Calculated properties

According to DFT (PBEsol), Li3H2F (Immm) has an electron effective mass of 0.67 m_e.

According to DFT (r2SCAN), CsRbLi2Sn2S4 (Cm) has an electron effective mass of 0.37 m_e.

According to DFT (r2SCAN), KHF2 (R-3m) has a density of 1.906 g/cm³, a mean distance to the nearest neighbour of 1.516 Å, a lattice constant a of 4.056 Å, a lattice constant c of 14.33 Å and a mean distance from the K site to its 6 nearest neighbours of 2.656 Å. As measured, KHF2 (α, I4/mcm) has a density of 2.37 g/cm³ (relative density).

At the r2SCAN+rVV10 level, Sc2N (I4_1/amd) shows a density of states within about 0.2 eV of the Fermi level of 0.929 states/eV per atom.

According to hybrid DFT (HSE06), SrCaAg2Ga2 (P-3m1) has a density of states within about 0.2 eV of the Fermi level of 0.499 states/eV per atom.

According to DFT (r2SCAN), Ru2CuAl3 (Amm2) has a density of 7.114 g/cm³, a mean distance to the nearest neighbour of 2.486 Å, a lattice constant a of 3.235 Å, a lattice constant b of 4.025 Å, a lattice constant c of 12.43 Å and a mean distance from the Ru site to its 12 nearest neighbours of 2.725 Å.

At the hybrid DFT (HSE06) level, ordered Cd0.625Hg0.375S (P3m1) shows a calculated smallest direct gap of 1.249 eV.

According to DFT (r2SCAN), Li4OI2 (I4/mmm) (in the Li4OBr2 lattice) has a lowest optical phonon at the zone centre (negative if imaginary) of 90.14 cm⁻¹, a mean electronic relative permittivity of 4.301, a long-wavelength refractive index (mean over directions) of 2.074 and a birefringence (extraordinary less ordinary index) of -0.002.

According to MACE-MPA-0 (machine-learned potential), Hf3ZrCN3 (Pmmm) has a formation energy of -1.7 eV/atom.

According to PBEsol+DMFT, Ta3NbHf2C6 (P3m1) has a largest lasting moment of a d shell in the paramagnet of 0.000 μB, a largest instantaneous moment of a d shell of 1.654 μB and a mass enhancement of the quasiparticles of 1.013.

At the hybrid DFT (HSE06) level, Ca3S2Te (P-3m1) ((0001)-plane biaxial strain: -2.25%, cell clamped out of plane) shows a calculated band gap of 1.8 eV.

At the WC level, BaCa2Pb3S6 (C2/m) shows an electron effective mass of 0.28 m_e.

At the DFT-LDA level, ScAuGe (F-43m) (+0.8% uniaxial deformation along [111]) shows an energy relative to the unstrained cell of 0.622 meV/atom and a uniaxial stress, positive in tension of 1.310 GPa.

According to HISS, BaGa2PbO6 (R-3) has a bulk modulus of 111 GPa.

At the GW (G₀W₀@r2SCAN) level, ordered CdSe0.125Te0.875 (P-42m) (in the Hg8SeTe7 lattice) shows a calculated band gap of 1.6 eV.

At the PET-MAD-S 1.6 (machine-learned potential) level, Fr2Na3Cl5 (C2/m) shows a lowest optical phonon at the zone centre (negative if imaginary) of 37.87 cm⁻¹.